When the reaction HBr(g) → Br(surface) + 1/2 H2(g) on initially bare RuAl(110), after adsorbing 4.0 Br per nm² (1.00 nm² cell) is calculated with r²SCAN+rVV10 (remark: this method missed its lab check; r2SCAN+rVV10's magnetism here may be an artefact), the average reaction energy from zero to this coverage is -1.90 eV.

When the reaction H(g) → H(surface) on H-terminated Si(110) (one H per top Si atom) with 3.2 H per nm² additionally adsorbed (1.25 nm² supercell) is calculated with r²SCAN+rVV10 (remark: this method missed its lab check on metals; a rebuilt layer, which a real surface needn't reach), the average reaction energy from zero to this coverage is -2.25 eV.

We ran HSE06//r²SCAN+rVV10 on the reaction N(surface) + 3/2 Cl2(g) → 3 Cl(surface) + 1/2 N2(g) on β-Si3N4(10-10) after exchange of 0.8 N/nm² for Cl at a Cl:N ratio of 3:1, starting from the bare surface (1.32 nm² supercell) (remark: not checked against measurements; a rebuilt layer, which a real surface needn't reach) and found that its average reaction energy from zero to this coverage is -8.99 eV.

We ran rev-vdW-DF2//r²SCAN+rVV10 on the reaction O(surface) + 2 HCl(g) → 2 Cl(surface) + H2O(g) on initially bare m-ZrO2(-111) at an oxygen replacement density of 3.0 nm⁻², with 2 Cl taking the place of each O (1.33 nm² supercell) (remark: not checked against measurements) and found that its average reaction energy from zero to this coverage is -1.59 eV and its coverage-averaged reaction energy, 1.5 nm⁻² → this coverage is -1.15 eV.